formula & system & theory & remark & result \\
\hline
amorphous GaZnO_x (Ga/Zn = 2/1) & Ga atom (bonded to 5 O; 3.31 Å from the defect) at an O vacancy holding one H (charge -1; as H on metal; the missing O was bonded to 3 Ga; nearest metals Ga at 1.7 Å, Ga at 1.8 Å, Ga at 2.2 Å, Zn at 2.9 Å and Ga at 3.1 Å) & HSE06 on r2SCAN geometries & such values missed their lab check; a learned potential made the glass; metals trap two of the electrons & quadrupole coupling C_Q of ⁷¹Ga 10.4 MHz \\
amorphous In-Ga oxide (In:Ga = 1:5) & Ga atom (bonded to 5 O at 1.89 to 2.05 Å), defect-free, quenched sample 8 & DFT-r2SCAN & such values missed their lab check; a learned potential made the glass & quadrupole coupling C_Q of ⁷¹Ga 16.0 MHz; field-gradient asymmetry η 0.48 \\
amorphous InGaO_x (In/Ga = 1/2) & Ga atom (bonded to 5 O at 1.84 to 2.18 Å), quenched sample no. 4, free of defects & DFT-r2SCAN & such values missed their lab check; a learned potential made the glass & quadrupole coupling C_Q of ⁷¹Ga -18.3 MHz; field-gradient asymmetry η 0.45 \\
amorphous Ga2O3 & Ga atom (bonded to 4 O; 3.12 Å from the defect) at an O vacancy (charge 0; the missing O was bonded to 3 Ga; nearest metals Ga at 1.4 Å, Ga at 1.6 Å, Ga at 2.3 Å, Ga at 3.1 Å and Ga at 3.6 Å) & DFT-r2SCAN & such values missed their lab check; a learned potential made the glass & quadrupole coupling C_Q of ⁷¹Ga -14.2 MHz; field-gradient asymmetry η 0.82 \\
In-Ga-Zn oxide (amorphous, 2:3:1 metal atomic ratio) & Ga atom (bonded to 4 O; 3.08 Å from the defect) at interstitial H (charge +1; as a hydroxyl; nearest metals Zn at 2.3 Å, Ga at 2.6 Å, In at 2.6 Å, In at 2.7 Å and Ga at 2.9 Å) & LAK on r2SCAN geometries & such values missed their lab check; a learned potential made the glass & quadrupole coupling C_Q of ⁷¹Ga 17.0 MHz \\
amorphous GaZnO_x (Ga/Zn = 5/1) & Ga atom (bonded to 4 O at 1.80 to 1.92 Å), quenched sample no. 5, free of defects & DFT-r2SCAN & such values missed their lab check; a learned potential made the glass & quadrupole coupling C_Q of ⁷¹Ga 18.5 MHz; field-gradient asymmetry η 0.81 \\
In-Ga-Zn oxide (amorphous, 1:4:1 metal atomic ratio) & Ga atom (bonded to 6 O at 1.88 to 2.04 Å), quenched sample no. 3, free of defects & HSE06 on r2SCAN geometries & such values missed their lab check; a learned potential made the glass; the sign means little, as η is near 1 & quadrupole coupling C_Q of ⁷¹Ga 11.2 MHz \\